DFT results

According to HSE06 hybrid DFT, the In_Sb defect in hexagonal Hf5ZnSb3 (P63/mcm, hexagonal) (In doping level: 8.33%) has a density of states within about 0.4 eV of the Fermi level of 0.379 states/eV per atom.
At the r2SCAN meta-GGA level, the Te_Bi defect in tetragonal SrZnBiF (P4/nmm, tetragonal) (1/8 substitution) shows a lattice constant a of 4.433 Å, a lattice constant c of 9.284 Å, a mean distance from the doped site to its 4 nearest neighbours of 2.861 Å and a change in volume per atom of 0.132 %.
At the r2SCAN+rVV10 level, a neutral Cd vacancy (next to 3 Se and 1 Te) in MgCd4Se2Te3 (Cm) (30-atom cell, from the pure elements) (remark: doubtful: it includes the strain energy of another functional's geometry) shows a defect formation energy of 3.72 eV.
According to rev-vdW-DF2, monoclinic OsHBr6 (C2/m, monoclinic) has a density of states within about 0.4 eV of the Fermi level of 0.612 states/eV per atom, a spin polarisation near the Fermi level of -9.99 % and a largest spin moment on one atom of 1.478 μB.
According to r2SCAN+SOC, the neutral V_Cu defect in monoclinic Pd5Cu2Sb (C2/m, monoclinic) (32-atom supercell) has a density of states within about 0.4 eV of the Fermi level of 0.396 states/eV per atom.
According to optPBE-vdW, Zn substituting for Hg in Cu2HgSiSeTe3 (Cm) (1 in 4) (remark: doubtful: it includes the strain energy of another functional's geometry) has a substitution energy of -0.71 eV.
According to HSE06 hybrid DFT, a vanadium substitutional on Te in rhombohedral Na2SiTeO6 (R3, rhombohedral) (1/4 substitution) has a lattice constant a of 4.972 Å, a lattice constant c of 15.84 Å, a mean distance from the doped site to its 6 nearest neighbours of 1.858 Å and a change in volume per atom of -0.985 %.
At the HSE06+D3(BJ) level, a sheet of MnFeS2 (P-4m2) (4 layers) (remark: doubtful) shows a work function of 5.77 eV.